When a substitutional S impurity at the O site (S_O) (site 3 of 4) in mullite-type Bi2Fe4O9 (1 in 18) is calculated with r2SCAN+rVV10 (remark: not the ground state), the total magnetic moment per cell is 40 μ_B and the largest on-site spin moment is 4.071 μ_B. When a neutral Pd vacancy (V_Pd) in CaPdO3 (space group #182) (30-atom cell) is calculated with mBJ, the total magnetic moment per cell is 4 μ_B and the largest on-site spin moment is 0.615 μ_B. When a substitutional Nb impurity at the Mo site (Nb_Mo) in a sheet of ZnMoF6 (1 in 4) is calculated with r²SCAN, the total magnetic moment per cell is 7 μ_B and the largest on-site spin moment is 1.594 μ_B. When a substitutional Cl impurity at the Te site (Cl_Te) (site 3 of 3) in MgTe (space group #160) (1 in 12) is calculated with r²SCAN (remark: doubtful: the moment doesn't fit the electron count, so bands are partly filled on this k-mesh), the total magnetic moment per cell is 0.556 μ_B and the largest on-site spin moment is 0.046 μ_B. We ran MS0 on Sb substituting for Se in MgIn2Se4 (space group Fd-3m) (3.12% Sb) and found that its total magnetic moment per cell is 1 μ_B and its largest on-site spin moment is 0.183 μ_B. When a neutral Al vacancy (V_Al) in LiAgAl2Se4 (space group #121) (40-atom cell) is calculated with HLE17, the total magnetic moment per cell is 3 μ_B and the largest on-site spin moment is 0.308 μ_B. We ran HISS on Sb substituting for Te in NpAsTe (space group P4/nmm) (25% Sb) and found that its total magnetic moment per cell is 13.28 μ_B and its largest on-site spin moment is 3.689 μ_B. When Sb substituting for Zn in Ba2ZnBi2 (space group C2/c) (1 in 6) is calculated with LDA (remark: doubtful), the total magnetic moment per cell is 0.019 μ_B and the largest on-site spin moment is 0.003 μ_B.